Calculated properties

[r2SCAN+rVV10] Ba₂ClSb (#62): Cl NQCC (absolute value) = 2.57 MHz, frequency of the uppermost Cl NQR line = 1.34 MHz
[r2SCAN] Ba2Zn7In (P-4m2): Drude plasma frequency = 4.51 eV, square root of the mean-square Fermi velocity = 4.95 ×10⁵ m/s, ρ0λ product = 13.8 ×10⁻¹⁶ Ω m², ħω_p,min = 3.73 eV, Drude plasma energy (maximum over directions) = 4.85 eV, resistivity–mean free path product along the best axis = 11.4 ×10⁻¹⁶ Ω m²
[r2SCAN] Fe₃Nb₂Ni (#166): elastic stiffness C11 = 292 GPa, elastic stiffness C12 = 114 GPa, elastic stiffness C13 = 115 GPa, elastic stiffness C33 = 351 GPa, elastic stiffness C44 = 64.1 GPa, elastic stiffness C14 = 14.2 GPa
[r2SCAN+U] Co₄O₁₂RaSr₃ (#1): energy separation to the next valence band of the same spin = 0.02 eV